We ran PET-OMat-S (machine-learned potential) on matlockite-type SrFCl (P4/nmm) and found that its bulk modulus is 47 GPa. When it is measured, the bulk modulus is 61 GPa.
We ran MACE-MPA-0 (machine-learned potential) on Co<sub>2</sub>InNi (Cmmm) and found that its bulk modulus is 161 GPa.
We ran rigid-ion Morse (force field) on ordered Sn<sub>0.5</sub>Si<sub>0.25</sub>Ge<sub>0.25</sub>O<sub>2</sub> (Cmmm) and found that its bulk modulus is 254 GPa.
When ordered In<sub>0.5</sub>Ga<sub>0.375</sub>Al<sub>0.125</sub>N (Pm) is calculated with PET-OMAD-S (machine-learned potential), the bulk modulus is 153 GPa.